According to r2SCAN, P bound to the Ta vacancy in TaSi2 [P6_222, No. 180] (remark: not checked against measurements) has a log₁₀ cv for 50% P trapping at 100 °C (cv in vacancies per host atom) of -39.8, a log₁₀ cv for 50% P trapping at 400 °C (cv in vacancies per host atom) of -22.7 and a log₁₀ cv for 50% P trapping at 800 °C (cv in vacancies per host atom) of -14.8. According to PBEsol on rescaled r2SCAN geometries, P bound to the Si vacancy in MoSi2 [I4/mmm, No. 139] (remark: not checked against measurements) has a log₁₀ cv for 50% P trapping at 100 °C (cv in vacancies per host atom) of -105.3, a log₁₀ cv for 50% P trapping at 400 °C (cv in vacancies per host atom) of -58.4 and a log₁₀ cv for 50% P trapping at 800 °C (cv in vacancies per host atom) of -36.6.